Calculated properties

Crystal & System & Method & Remark & Log10 of the uptake rate on Mo(110) over that on aminated cristobalite (150 °C) & Log10 of the uptake rate on Mo(110) over that on aminated cristobalite (250 °C) & Log10 of the uptake rate on Mo(110) over that on aminated cristobalite (350 °C) \\
\hline
bare Mo(110) versus α-cristobalite SiO2(101) with 4.9 NH2 per nm² & initial uptake of Mo(CO)6 with no inhibitor, precursor at 10 Pa & transition-state theory on optB88-vdW//r²SCAN+rVV10 (no better than guessing on published processes) & r2SCAN+rVV10 missed its lab check on sticking probabilities; first steps on ideal surfaces, not a film's selectivity; the slab has a lower form; this approach missed its lab check on selectivity; uptake on Mo(110) may be too high & 10.2 & 9.0 & 8.2 \\